DFT results

Q: What does PBEsol on HSE06 geometries give for the complex formed by Mg on the In site and Zr on the In site in bixbyite diindium trioxide (charge +1, spin 1/2, on the In site with 6 O at a mean 2.18 Å and the In site with 6 O at a mean 2.19 Å, about C1 symmetry, nucleus: In with 6 O at 2.13 to 2.19 Å, 2.19 Å from the atom with the most spin) (remark: the isotropic part lacks core polarization)?
A: The ¹¹⁵In isotropic hyperfine constant is -132 MHz and the anisotropic ¹¹⁵In hyperfine interaction constant b (A∥ = a + 2b) is -2.21 MHz.

Q: What does LAK with a full core hole on r²SCAN geometries give for an O atom (neighbours Ga at 1.81 Å (which has 4 O), Ga at 1.82 Å (4 O), Zn at 2.07 Å (4 O); 3.41 Å from the defect) at an O vacancy (charge 0; the missing O was bonded to 2 Ga and 1 Zn; nearest metals Ga at 1.2 Å, Ga at 1.6 Å, Zn at 2.5 Å, Ga at 3.1 Å and Ga at 3.3 Å) in amorphous Ga-Zn oxide (Ga:Zn = 5:1) (1 eV broadening, energy scale calibrated to ZnO's measured peak) (remark: such values missed their lab check; a learned potential made the glass)?
A: The rising-edge energy at 0.25 Mb in the O K-edge absorption spectrum is 532.44 eV, the centroid energy of the O K-edge absorption spectrum between 528 and 548 eV is 538.56 eV and the position of the only O K-edge absorption peak is 534.7 eV.

Q: What does HSE06 ΔSCF on r²SCAN+rVV10 geometries give for a surface O atom (bonded to Hf, and to Si of the adsorbate; 0.4 Å above the adsorbate-free surface's top heavy atom) beside reacted SiH(NMe2)3 (split into C4H13N2Si (on Hf and O) and C2H6N (on Hf)) on clean (001) face of HfO2 in the monoclinic phase (coverage = 0.95/nm2) (remark: its lab check passed, but had no case like this; the surface is metastable, as it has a lower form; other products may be lower)?
A: The E_B(O 1s) (adsorbate-free surface E_vac = 0, calibrated to one experimental line) is 536.20 eV and the O 1s core-level shift with respect to the substrate line is 0.15 eV.

Task: estimate the r²SCAN on HSE06 geometries result for the complex formed by O on the N site and O on the N site in wurtzite aluminium nitride (charge -1, spin 1/2, about C1 symmetry, nucleus: Al with 1 O at 1.80 Å, 2 N at 1.90 to 1.91 Å and 1 Al at 2.54 Å, 2.9 Å from the atom with the most spin) (remark: this charge is never the stable one; the isotropic part lacks core polarization).
Answer: ²⁷Al Fermi contact coupling A_iso 203 MHz and b(²⁷Al) = (A_∥ − A_iso)/2 20.9 MHz